Simulation summary

Calculations on the $\mathrm{V_{Si}}$–$\mathrm{C_{Si}}$ center in 3C-CSi with r²SCAN (remark: C_Si–v_Si can rearrange into a lower defect) yield a (0/−) level relative to the valence band maximum of 1.10 eV. Calculations on interstitial Sb in Al8SbAs7 in F-43m with HSE06 yield a PL band width W(300 K) for hole capture by the 0 state of 0.39 eV. Calculations on a rhombohedral Fe$_3$MnSi$_4$(10$\bar{1}$1) slab in R3 (top layer FeSi, then Si) with r²SCAN yield a WF of 4.5 eV. Calculations on a $\mathrm{V_{In}}$ center in trigonal Ag$_2$InO$_4$Sc in P$\bar{3}$m1 with HSE06 yield a (2−/3−) level relative to the valence band maximum of 1.23 eV and a (2−/3−) level's depth below the conduction band minimum of 0.94 eV. Calculations on a $\mathrm{Mo_{Al}}$ center in wurtzite AlN in P6$_3$mc with HSE06 yield a (0/−) level relative to the valence band maximum of 4.34 eV and a (0/−) level's depth below the conduction band minimum of 1.26 eV. Calculations on an orthorhombic Ag$_2$F$_7$FeZn(101) slab in Imma (top layer 2 F, then 2 F and AgZn$_2$Fe, from the bulk band edges) with HSE06 yield an E$_{vac}$ − E$_{CBM}$ of 4.7 eV. With HSE06, we obtain for a $\mathrm{V_{Cu}}$ center in CuAu-ordered AlCuS$_2$ a (0/−) level relative to the valence band maximum of 0.23 eV and a (0/−) level's depth below the conduction band minimum of 2.53 eV. With HSE06, we obtain for interstitial O in GaAl3O6 in R-3 a (+/0) level relative to the valence band maximum of 1.45 eV, a (+/0) level's depth below the conduction band minimum of 5.44 eV, a (0/2−) level relative to the valence band maximum of 3.88 eV and a (0/2−) level's depth below the conduction band minimum of 3.00 eV. Calculations on a $\mathrm{V_{Ge}}$ center in stannite-type Cu$_2$GeSe$_4$Zn (in the growth that favours it most) with r²SCAN with HSE06 band edges yield a ΔE$_f$(q = +2) with the Fermi energy at the VBM of 2.91 eV, a ΔE$_f$(q = +1) with the Fermi energy at the VBM of 3.14 eV, a ΔE$_f$(q = -1) with the Fermi energy at the VBM of 3.67 eV, a ΔE$_f$(q = -2) with the Fermi energy at the VBM of 3.90 eV and a ΔE$_f$(q = -3) with the Fermi energy at the VBM of 5.01 eV. Calculations on W on Hf's site in HfZrO4 in Pc (an ordered alloy) with PBE0 (remark: some electrons of W_Hf(-6) may be the host's own; W_Hf(-6) may not be converged; the host may rearrange around W_Hf(-6)) yield a metastable (5−/6−) level relative to the valence band maximum of 5.86 eV. Calculations on $\mathrm{S_{i}}$ migration in hexagonal CsErS$_2$ in P6$_3$/mmc (path: the easiest) with r²SCAN+rVV10 on a learned potential's paths yield an activation energy for migration of 0.39 eV. Calculations on Ni migration by the vacancy mechanism in NiWO4 in P2/c (charge: 2, path: the easiest) with r²SCAN+U on a learned potential's paths yield an activation energy for migration of 1.91 eV. Calculations on Li on Mg's site in LiMg2InSe4 in Pmn21 (in the growth that favours it most) with r²SCAN+rVV10 with HSE06 band edges yield a ΔE$_f$(q = +1) with the Fermi energy at the VBM of 0.99 eV, a ΔE$_f$(q = 0) with the Fermi energy at the VBM of 1.02 eV and a ΔE$_f$(q = -1) with the Fermi energy at the VBM of 1.85 eV. With r²SCAN, we obtain for a trigonal CNbTa(10$\bar{1}$0) slab in P3m1 (top layer Ta, then C) a WF of 3.7 eV. Calculations on a monoclinic Al$_2$Ba$_2$S$_5$(010) slab in C2/c (top layer S, then 2 S, from the bulk band edges) with HSE06 yield an E$_{vac}$ − E$_{CBM}$ of 2.1 eV. With r²SCAN with HSE06 band edges, we obtain for interstitial Si in open-framework Si (Si24) in Cmcm (in the growth that favours it most) a ΔE$_f$(q = +2) with the Fermi energy at the VBM of 2.42 eV, a ΔE$_f$(q = +1) with the Fermi energy at the VBM of 2.31 eV, a ΔE$_f$(q = 0) with the Fermi energy at the VBM of 2.75 eV, a ΔE$_f$(q = -1) with the Fermi energy at the VBM of 3.75 eV and a ΔE$_f$(q = -2) with the Fermi energy at the VBM of 5.50 eV.